Task: estimate the r2SCAN+rVV10 result for the reaction MoOF4 → MoOF3* + F* at a full inhibitor layer of acetylacetone (enol) (bound by Hacac + NH2* → C5H7O2* + NH3; 3.4 per nm²), less one molecule per cell, on a-Si$_{3}$N$_{4}$ with 4.3 NH$_{2}$/nm² and 4.3 NH/nm² (1.16 nm² cell) (remark: an unconfirmed saddle; one patch of a glass that a learned potential made; other bonds change too; the slab has a lower form).
Answer: reacting F-Si distance at the transition state 1.68 Å, reacting Si-N distance at the transition state 2.48 Å and reacting Mo-N distance at the transition state 2.12 Å